Calculated properties

MnNa2F6 [P-31m, No. 162], FM ordering / TM (remark: doubtful: it includes the strain energy of another functional's geometry) / enthalpy of formation -2.68 eV atom⁻¹
zinc sulphide (ZnS) [P6_3mc, No. 186], ε_[11-20] = +2.4%, uniaxial / HSE06 / calculated direct band gap 3.304 eV; vs lab value: unstrained ZnS (β, F-43m): band gap 3.66 eV
Tl-2212 (Tl2Cu2CaBa2O8), P = 16 GPa / r2SCAN / unit cell dimension a 3.714 angstrom / lattice constant c 28.43 angstrom / mass density 8.289 g cm⁻³ / nearest-neighbor distance averaged over all atoms 2.063 angstrom / shortest Ca–neighbor distance in the first coordination shell 2.377 angstrom / longest center-to-vertex distance in the Ca coordination polyhedron 2.377 angstrom; vs lab value: Tl2Cu2CaBa2O8 (2212, I4/mmm) at ambient pressure: density 7.46 g/cm³ (theoretical density of ideal crystal); Tl2Cu2CaBa2O8 (Tl-2212, tetragonal, I4/mmm) at ambient pressure: a = 3.855 Å
GaZnMn4C2 [P-6m2, No. 187] / PBEsol+SOC / near-Fermi-level density of states (DOS, window half-width ≈ 0.2 eV) 0.599 states/eV per atom / maximum local spin moment 2.214 Bohr magnetons / max. abs. orbital moment on a single atom 0.019 Bohr magnetons
Co3Mn2Al2Ni [P-4m2] / PET-OMat-S (machine-learned potential) / arithmetic mean of the Voigt and Reuss shear moduli 97.53 GPa / polycrystalline Young's modulus (Hill) 249.5 GPa / C11 346.8 GPa / C12 67.23 GPa / C13 150.1 GPa / C33 264.2 GPa
CaNaP [F-43m, No. 216] / N12 / n(193 nm) 1.039 / extinction coefficient k at 193 nm 1.393 / static refractive index n(0) averaged over directions 2.455 / linear birefringence (e-ray index minus o-ray index) 0.000
Hg2Zn5Se7 [I-4m2] / HSE12s+SOC / calculated direct band gap 1.157 eV / orientationally averaged effective hole mass (harmonic average) 0.294 m₀
MnGe3S2Te2 [R-3m, No. 166] / revTPSS / maximum local spin moment 4.310 Bohr magnetons